DFT results

Compound; System; Functional; Remark; Hf 4f7/2 chemical shift referenced to the substrate's own Hf 4f7/2 line [eV]
(001) facet of monoclinic-phase HfO2, fluorinated to 7.6 bridging F per nm²; "surface Hf atom (bonded to 5 O and 2 F, and to N of the adsorbate; 1.3 Å below the adsorbate-free surface's top heavy atom) beside intact adsorbed N2H4, 0.95 nm⁻² coverage"; PBEsol ΔSCF on r2SCAN+rVV10 geometries; "its lab check passed, but had no case like this; one of several forms of this termination; the surface is metastable, as it has a lower form; less sure for a transition metal in a compound"; 0.38